Sc<sub>3</sub>NiAl<sub>5</sub>(10-10) slab (P-62m), film thickness 11.6 Å by r2SCAN meta-GGA => electronic DOS in a window of about ±0.2 eV centered on the Fermi energy 0.633 states/eV per atom
Ti<sub>3</sub>Ru<sub>4</sub>Al, (100) slab, roughly 9 Å in thickness, corresponding to a {110} face of the cubic parent by DFT-LDA => electronic DOS in a window of about ±0.2 eV centered on the Fermi energy 0.689 states/eV per atom
TiAg<sub>3</sub> (Fm-3m) by GGA-PBEsol => computed electronic band gap 0.0 eV
Ta<sub>3</sub>Bi<sub>2</sub>S<sub>6</sub> (P6<sub>3</sub>/mcm), neutral oxygen in an interstitial position, 44 atoms/cell by r2SCAN meta-GGA => electronic DOS in a window of about ±0.4 eV centered on the Fermi energy 0.354 states/eV per atom
Ni4Al (Imma), (001) surface, 17.8 Å film by HSE06 hybrid DFT (remark: doubtful: the cells may be in different spin or electronic states, so their differences needn't come from the stated change) => workfunction 3.9 eV
Mn<sub>2</sub>CoAl (F-43m), substitutional gallium impurity at the manganese site (next to 4 Co and 4 Mn), 1 in every 16 substituted by r2SCAN meta-GGA => total magnetic moment per cell 60 μ_B, maximum site-projected spin moment 3.636 μ_B
MgAu<sub>5</sub>Bi (P4/mmm), neutral vacant gold site (10-fold site), 28 atoms/cell by optB88-vdW => electronic DOS in a window of about ±0.4 eV centered on the Fermi energy 0.382 states/eV per atom
VCr2Pt8 (Immm), (001) surface, 17.3 Å film by HSE06 hybrid DFT => computed electronic band gap 0.0 eV
CsBr<sub>2</sub>F (P4/mmm) by GGA-PBEsol (remark: doubtful) => harmonic mean of the directional hole effective masses 1.870 m_e
ReMo<sub>2</sub>WB<sub>8</sub> (Pm) by r2SCAN meta-GGA => average distance between W and its 10 nearest neighbours 2.332 Å, average distance between Re and its 10 nearest neighbours 2.337 Å
CuAu-ordered CuInS2 (P-4m2), Ge substituting for Cu, 1 in 8 by r2SCAN meta-GGA => lattice parameter along the a axis 3.995 Å, cell parameter along the c axis 5.524 Å, doped-site bond distance d<sub>avg</sub>, averaged over the 4 nearest neighbours 2.622 Å, change in average atomic volume 3.889 %
BaGa2Ge2 (P-3m1) by MACE-MPA-0 (machine-learned potential) => volume 26 Å^3/atom
Ag<sub>2</sub>CdGeTe<sub>4</sub> (I-4) by DFT-LDA (remark: doubtful: it includes the strain energy of another functional's geometry) => ΔH<sub>f</sub> 0.0 eV/atom
BaMg<sub>3</sub>La<sub>2</sub> (P4/mmm), neutral vacant lanthanum site, 24 atoms/cell by DFT-LDA => electronic DOS in a window of about ±0.4 eV centered on the Fermi energy 1.129 states/eV per atom
TiVCoAl (F-43m), (110) surface, 4.2 Å film by DFT-LDA => maximum site-projected spin moment 1.907 μ_B
MnPt<sub>4</sub>Fe<sub>2</sub>Co<sub>3</sub> (P2/m) by rev-vdW-DF2 => computed electronic band gap 0.0 eV